First-principles data

Crystal, Functional, Remark, Result
the reaction Ti(N(CH3)2)4* → Ti(N(CH3)2)3* + N(CH3)2* on Si-terminated C49-TiSi2(021) (axes a < c < b), rev-vdW-DF2, this method missed its lab check, activation barrier from the adsorbed reactant 0.37 eV; energy of the transition state relative to the gas-phase reactant -1.39 eV
Al(CH3CH(CH2)CH3)Cl* → AlCl* + CH3CH(CH2)CH3* on the Al/Ni-terminated NiAl(110) surface, RPBE//rev-vdW-DF2, -, activation barrier from the adsorbed reactant 0.96 eV
elementary step *OH → *H + *O on Cu(111), RPBE//rev-vdW-DF2, -, activation barrier from the adsorbed reactant 1.62 eV
decomposition of adsorbed Ta(NH3)F2 to adsorbed Ta(NH3)F and adsorbed F on the nitrogen-terminated (10-11) face of ε-TaN, optB88-vdW//rev-vdW-DF2, the same calculation in rev-vdW-DF2 missed its lab check, activation barrier from the adsorbed reactant 0.90 eV
*CH3CHC(O)CHCCHCHCH → *CH3CHC(O)CHCCHCHC + *H over Ru(0001), rev-vdW-DF2, this method missed its lab check, activation barrier from the adsorbed reactant 0.29 eV
CH3NH(ads) → CH3N(ads) + H(ads) on Si-terminated PtSi(011) (axes b < a < c), rev-vdW-DF2, this method missed its lab check, activation barrier from the adsorbed reactant 1.79 eV
the reaction CH3NH2* → CH3* + NH2* on Ir(111), optB88-vdW//rev-vdW-DF2, "the same calculation in rev-vdW-DF2 missed its lab check; a stray imaginary mode, so a lower structure may lie near", activation barrier from the adsorbed reactant 2.53 eV; energy of the transition state relative to the gas-phase reactant 1.01 eV
reaction Al(CH2CHCH2)(N(CH3)2)2* → Al(N(CH3)2)2* + CH2CHCH2* on Al/Ir-terminated IrAl(110), RPBE//rev-vdW-DF2, -, activation barrier from the adsorbed reactant 0.62 eV; energy of the transition state relative to the gas-phase reactant -0.84 eV